With LAK on r2SCAN geometries, we obtain for an In atom (bonded to 6 O; to 5 O without the defect; 3.00 Å from the defect) at an O vacancy (charge +2; the missing O was bonded to 3 In; nearest metals In at 2.3 Å, In at 2.5 Å, In at 2.8 Å, In at 3.0 Å and In at 3.1 Å) in In-Ga-Zn oxide (amorphous, 4:1:1 metal atomic ratio) (remark: such values missed their lab check, which had only other elements; a learned potential made the glass) a quadrupole coupling C_Q of ¹¹⁵In of 301 MHz.
With r2SCAN with semicore states, we obtain for an In atom (bonded to 6 O at 2.07 to 2.30 Å) in amorphous phase of InGaZnO4 (3 K/ps quench) (pristine, quenched model 6) (remark: such values missed their lab check, which had only other elements; a learned potential made the glass) a quadrupole coupling C_Q of ¹¹⁵In of 263 MHz.
Calculations on an In atom (bonded to 4 O; 3.90 Å from the defect) at an O vacancy (charge +2; the missing O was bonded to 4 In; nearest metals In at 2.2 Å, In at 2.6 Å, In at 2.7 Å, In at 2.8 Å and In at 3.6 Å) in In2O3 in the amorphous state with HSE06 on r2SCAN geometries (remark: such values missed their lab check, which had only other elements; a learned potential made the glass; includes a lasting rearrangement of the glass) yield a quadrupole coupling C_Q of ¹¹⁵In of 296 MHz.
With HSE06 on r2SCAN geometries, we obtain for an In atom (bonded to 6 O; 3.84 Å from the defect) at an O vacancy holding one H (charge +1; as H on metal; the missing O was bonded to 2 In and 1 Zn; nearest metals Zn at 1.8 Å, In at 2.1 Å, In at 2.6 Å, In at 3.7 Å and Zn at 3.8 Å) in amorphous indium-zinc oxide (2:1 In:Zn) (remark: such values missed their lab check, which had only other elements; a learned potential made the glass; includes a lasting rearrangement of the glass) a quadrupole coupling C_Q of ¹¹⁵In of 133 MHz.
Calculations on an In atom (bonded to 6 O; 3.57 Å from the defect) at an O vacancy (charge +2; the missing O was bonded to 2 Ga and 1 Zn; nearest metals Ga at 1.9 Å, Zn at 2.1 Å, Ga at 2.6 Å, Ga at 3.2 Å and Zn at 3.3 Å) in In-Ga-Zn oxide (amorphous, 1:3:2 metal atomic ratio) with r2SCAN meta-GGA (remark: such values missed their lab check, which had only other elements; a learned potential made the glass) yield a quadrupole coupling C_Q of ¹¹⁵In of 155 MHz and a field-gradient asymmetry η of 0.71.
With r2SCAN with semicore states, we obtain for an In atom (bonded to 6 O at 2.08 to 2.58 Å) in In-Ga-Zn oxide (amorphous, 2:1:1 metal atomic ratio) (pristine, quenched model 8) (remark: such values missed their lab check, which had only other elements; a learned potential made the glass) a quadrupole coupling C_Q of ¹¹⁵In of 238 MHz.
Calculations on an In atom (bonded to 3 O and 2 H; to 5 O without the defect; 1.85 Å from the defect) at an O vacancy holding two H (charge 0; as two H on metals; the missing O was bonded to 2 In and 1 Ga; nearest metals In at 1.8 Å, Ga at 2.0 Å, In at 2.9 Å, Zn at 3.1 Å and In at 3.3 Å) in amorphous In-Ga-Zn oxide (In:Ga:Zn = 3:1:1) with LAK on r2SCAN geometries (remark: such values missed their lab check, which had only other elements; a learned potential made the glass; includes a lasting rearrangement of the glass) yield a quadrupole coupling C_Q of ¹¹⁵In of 370 MHz.
Calculations on an In atom (bonded to 5 O; to 6 O without the defect; 2.39 Å from the defect) at an O vacancy (charge 0; the missing O was bonded to 2 In and 2 Zn; nearest metals In at 1.7 Å, Zn at 1.7 Å, In at 2.4 Å, Zn at 2.7 Å and Zn at 3.1 Å) in In-Ga-Zn oxide (amorphous, 5:1:6 metal atomic ratio) with LAK on r2SCAN geometries (remark: such values missed their lab check, which had only other elements; a learned potential made the glass; the sign means little, as η is near 1) yield a quadrupole coupling C_Q of ¹¹⁵In of 177 MHz.
With r2SCAN meta-GGA, we obtain for an In atom (bonded to 6 O; 3.62 Å from the defect) at interstitial H (charge -1; as a hydroxyl; nearest metals Zn at 2.4 Å, In at 2.5 Å, In at 2.5 Å, Ga at 2.7 Å and Ga at 2.7 Å) in amorphous In-Ga-Zn oxide (In:Ga:Zn = 2:3:1) (remark: such values missed their lab check, which had only other elements; a learned potential made the glass; metals trap two of the electrons, and in HSE06 such forms are almost never as stable as charge +1; the sign means little, as η is near 1) a quadrupole coupling C_Q of ¹¹⁵In of 103 MHz and a field-gradient asymmetry η of 0.97.
With LAK on r2SCAN geometries, we obtain for an In atom (bonded to 5 O; 3.59 Å from the defect) at an O vacancy (charge 0; the missing O was bonded to 1 Ga and 3 Zn; nearest metals Zn at 1.2 Å, Ga at 1.9 Å, Zn at 2.3 Å, Zn at 2.6 Å and Zn at 3.6 Å) in In-Ga-Zn oxide (amorphous, 2:1:2 metal atomic ratio) (remark: such values missed their lab check, which had only other elements; a learned potential made the glass) a quadrupole coupling C_Q of ¹¹⁵In of 161 MHz.
With HSE06 on r2SCAN geometries, we obtain for an In atom (bonded to 6 O; 2.67 Å from the defect) at interstitial H (charge +1; as a hydroxyl; nearest metals In at 2.6 Å, In at 2.7 Å, In at 2.8 Å, In at 2.9 Å and In at 3.1 Å) in amorphous In-Zn oxide (In:Zn = 5:1) (remark: such values missed their lab check, which had only other elements; a learned potential made the glass) a quadrupole coupling C_Q of ¹¹⁵In of -90 MHz.
With HSE06 on r2SCAN geometries, we obtain for an In atom (bonded to 5 O and 1 H; to 6 O without the defect; 1.98 Å from the defect) at interstitial H (charge -1; as H on metal; nearest metals In at 1.9 Å, In at 2.0 Å, In at 2.6 Å, In at 3.2 Å and In at 3.5 Å) in amorphous indium-zinc oxide (1:1 In:Zn) (remark: such values missed their lab check, which had only other elements; a learned potential made the glass; usually not the lowest form at this charge) a quadrupole coupling C_Q of ¹¹⁵In of 248 MHz.
Calculations on an In atom (bonded to 6 O; 2.61 Å from the defect) at interstitial H (charge -1; as a hydroxyl; nearest metals In at 2.5 Å, In at 2.5 Å, Zn at 2.5 Å, In at 2.6 Å and In at 2.7 Å) in amorphous In-Ga-Zn oxide (In:Ga:Zn = 5:1:3) with LAK on r2SCAN geometries (remark: such values missed their lab check, which had only other elements; a learned potential made the glass; it may ionize in a larger cell; metals trap two of the electrons, and in HSE06 such forms are almost never as stable as charge +1; includes a lasting rearrangement of the glass) yield a quadrupole coupling C_Q of ¹¹⁵In of 105 MHz.
With LAK on r2SCAN geometries, we obtain for an In atom (neighbours O at 2.05, 2.08, 2.12, 2.17 and 2.18 Å; nearest metal In at 3.25 Å; 2.64 Å from the defect) at an O vacancy (charge +2; the missing O was bonded to 4 In; nearest metals In at 2.5 Å, In at 2.6 Å, In at 2.7 Å, In at 2.8 Å and Ga at 2.9 Å) in amorphous indium-gallium oxide (3:1 In:Ga) (remark: such values missed their lab check, which had only other elements; a learned potential made the glass; the sign means little, as η is near 1) a quadrupole coupling C_Q of ¹¹⁵In of 156 MHz and a field-gradient asymmetry η of 0.98.
Calculations on an In atom (with a share of the trapped electrons; neighbours O at 2.13, 2.27, 2.31, 2.46 and 2.53 Å; nearest metal Ga at 2.64 Å; 1.68 Å from the defect) at an O vacancy (charge 0; the missing O was bonded to 2 In and 1 Ga; nearest metals Ga at 1.6 Å, In at 1.7 Å, In at 2.7 Å, In at 2.9 Å and Ga at 3.4 Å) in amorphous indium-gallium oxide (1:2 In:Ga) with LAK on r2SCAN geometries (remark: such values missed their lab check, which had only other elements; a learned potential made the glass) yield a quadrupole coupling C_Q of ¹¹⁵In of -392 MHz and a field-gradient asymmetry η of 0.53.
Calculations on an In atom (bonded to 5 O; 2.85 Å from the defect) at interstitial H (charge -1; as a hydroxyl; nearest metals Zn at 2.3 Å, Zn at 2.7 Å, Zn at 2.7 Å, Ga at 2.8 Å and In at 2.8 Å) in In-Ga-Zn oxide (amorphous, 1:1:4 metal atomic ratio) with HSE06 on r2SCAN geometries (remark: such values missed their lab check, which had only other elements; a learned potential made the glass; metals trap two of the electrons, and in HSE06 such forms are almost never as stable as charge +1; includes a lasting rearrangement of the glass) yield a quadrupole coupling C_Q of ¹¹⁵In of -222 MHz.
Calculations on an In atom (bonded to 5 O; 3.59 Å from the defect) at interstitial H (charge -1; as a hydroxyl; nearest metals Zn at 2.4 Å, Zn at 2.5 Å, Ga at 2.5 Å, In at 2.8 Å and Ga at 3.0 Å) in In-Ga-Zn oxide (amorphous, 2:1:3 metal atomic ratio) with r2SCAN meta-GGA (remark: such values missed their lab check, which had only other elements; a learned potential made the glass; metals trap two of the electrons, and in HSE06 such forms are almost never as stable as charge +1; includes a lasting rearrangement of the glass) yield a quadrupole coupling C_Q of ¹¹⁵In of 256 MHz and a field-gradient asymmetry η of 0.74.
Calculations on an In atom (bonded to 5 O at 2.12 to 2.21 Å) in amorphous indium-gallium oxide (2:1 In:Ga) (pristine, quenched model 6) with r2SCAN with semicore states (remark: such values missed their lab check, which had only other elements; a learned potential made the glass) yield a quadrupole coupling C_Q of ¹¹⁵In of 418 MHz.
With r2SCAN with semicore states, we obtain for an In atom (bonded to 7 O at 2.08 to 2.38 Å) in amorphous indium-gallium oxide (1:1 In:Ga) (pristine, quenched model 8) (remark: such values missed their lab check, which had only other elements; a learned potential made the glass) a quadrupole coupling C_Q of ¹¹⁵In of -151 MHz.
With r2SCAN meta-GGA, we obtain for an In atom (bonded to 6 O; 3.39 Å from the defect) at interstitial H (charge -1; as H on metal; nearest metals Ga at 1.6 Å, Zn at 1.8 Å, Ga at 2.9 Å, Ga at 3.2 Å and In at 3.4 Å) in In-Ga-Zn oxide (amorphous, 3:2:1 metal atomic ratio) (remark: such values missed their lab check, which had only other elements; a learned potential made the glass; usually not the lowest form at this charge) a quadrupole coupling C_Q of ¹¹⁵In of 143 MHz and a field-gradient asymmetry η of 0.73.
Calculations on an In atom (bonded to 5 O at 2.09 to 2.15 Å) in amorphous indium-zinc oxide (1:3 In:Zn) (pristine, quenched model 7) with r2SCAN with semicore states (remark: such values missed their lab check, which had only other elements; a learned potential made the glass) yield a quadrupole coupling C_Q of ¹¹⁵In of 223 MHz.
With LAK on r2SCAN geometries, we obtain for an In atom (bonded to 6 O; 3.96 Å from the defect) at interstitial H (charge +1; as a hydroxyl; nearest metals Ga at 2.4 Å, In at 2.7 Å, Ga at 3.0 Å, Zn at 3.1 Å and Ga at 3.4 Å) in In-Ga-Zn oxide (amorphous, 1:4:1 metal atomic ratio) (remark: such values missed their lab check, which had only other elements; a learned potential made the glass; the sign means little, as η is near 1) a quadrupole coupling C_Q of ¹¹⁵In of 135 MHz.
With r2SCAN meta-GGA, we obtain for an In atom (bonded to 6 O; 2.84 Å from the defect) at interstitial H (charge -1; as a hydroxyl; nearest metals Ga at 2.3 Å, Ga at 2.4 Å, In at 2.8 Å, In at 2.8 Å and Zn at 2.9 Å) in In-Ga-Zn oxide (amorphous, 1:1:2 metal atomic ratio) (remark: such values missed their lab check, which had only other elements; a learned potential made the glass; it may ionize in a larger cell; metals trap two of the electrons, and in HSE06 such forms are almost never as stable as charge +1; includes a lasting rearrangement of the glass) a quadrupole coupling C_Q of ¹¹⁵In of 314 MHz and a field-gradient asymmetry η of 0.78.
Calculations on an In atom (bonded to 5 O at 2.03 to 2.30 Å) in In-Ga-Zn oxide (amorphous, 10:1:1 metal atomic ratio) (pristine, quenched model 7) with LAK on r2SCAN geometries (remark: such values missed their lab check, which had only other elements; a learned potential made the glass) yield a quadrupole coupling C_Q of ¹¹⁵In of 289 MHz.
With LAK on r2SCAN geometries, we obtain for an In atom (bonded to 5 O; 2.69 Å from the defect) at an O vacancy holding one H (charge +1; as H on metal; the missing O was bonded to 3 In and 1 Ga; nearest metals Ga at 1.9 Å, In at 2.2 Å, In at 2.3 Å, In at 2.7 Å and Zn at 3.0 Å) in In-Ga-Zn oxide (amorphous, 3:1:2 metal atomic ratio) (remark: such values missed their lab check, which had only other elements; a learned potential made the glass) a quadrupole coupling C_Q of ¹¹⁵In of 145 MHz.
Calculations on an In atom (bonded to 6 O; 2.69 Å from the defect) at interstitial H (charge +1; as a hydroxyl; nearest metals Zn at 2.4 Å, Zn at 2.5 Å, Zn at 2.6 Å, Zn at 2.7 Å and In at 2.7 Å) in amorphous indium-zinc oxide (1:2 In:Zn) with r2SCAN meta-GGA (remark: such values missed their lab check, which had only other elements; a learned potential made the glass) yield a quadrupole coupling C_Q of ¹¹⁵In of -184 MHz and a field-gradient asymmetry η of 0.28.
With r2SCAN with semicore states, we obtain for an In atom (bonded to 6 O at 2.10 to 2.35 Å) in In-Ga-Zn oxide (amorphous, 1:2:1 metal atomic ratio) (pristine, quenched model 5) (remark: such values missed their lab check, which had only other elements; a learned potential made the glass) a quadrupole coupling C_Q of ¹¹⁵In of -209 MHz.
With LAK on r2SCAN geometries, we obtain for an In atom (bonded to 5 O; 3.61 Å from the defect) at an O vacancy (charge 0; the missing O was bonded to 2 In and 1 Zn; nearest metals In at 1.8 Å, Zn at 2.0 Å, In at 2.1 Å, In at 3.5 Å and Ga at 3.5 Å) in In-Ga-Zn oxide (amorphous, 4:2:3 metal atomic ratio) (remark: such values missed their lab check, which had only other elements; a learned potential made the glass; the sign means little, as η is near 1) a quadrupole coupling C_Q of ¹¹⁵In of 175 MHz.